Computed values

TiNbZn4 (space group Pmmm) was studied in r²SCAN, where its nearest-neighbour spacing d(Zn–Zn) equals 2.42 Å, its nearest-neighbour Ti–Zn distance equals 2.84 Å and its nearest-neighbour Nb–Zn distance equals 2.85 Å.

Within r²SCAN, La3HfP5 (space group P6_3/mcm) is found to have an average volume per atom of 22.3 Å³/atom.

Within r2SCAN+rVV10, KGdCl4 (space group P-1) is found to have an average on-site plus induced spin moment μs per Gd of 7 Bohr magnetons.

Pd6Ag5Au (space group C2/m) was studied in r²SCAN, where its bare plasma frequency ωpl equals 5.63 eV, its root mean square (RMS) electron velocity on the Fermi surface equals 6.15 ×10⁵ m/s, its figure of merit ρ0λ equals 10.9 ×10⁻¹⁶ Ω m², its min. plasma freq. equals 5.38 eV, its ħω_p (max) equals 5.76 eV and its ρλ product along the best axis equals 9.66 ×10⁻¹⁶ Ω m².

FePd8Cu2 (space group C2/m) was studied in r²SCAN, where its E_f equals -0.10 eV/atom.

HfZrRh2Sb2 (space group R3m) was studied in r²SCAN, where its ab-plane effective electron mass equals 1.4 m₀ and its electron m* (∥ c) equals 1.4 m₀.

Within r²SCAN, HfZr2Ni4Ge4 (space group Immm) is found to have a CIE L* of 76, a redness (a*) of 0.00, a b* (CIELAB color) of 1 and a chroma C* of 1.

Hf2TaNbC4 (space group P2/m) was studied in r²SCAN, where its interband ε2 at 0.5 eV equals 50, its interband ε2 at 0.75 eV equals 16, its interband ε2 at 1 eV equals 9.6, its interband ε2 at 1.25 eV equals 7.8, its interband ε2 at 1.5 eV equals 6.3 and its interband ε2 at 2 eV equals 5.3.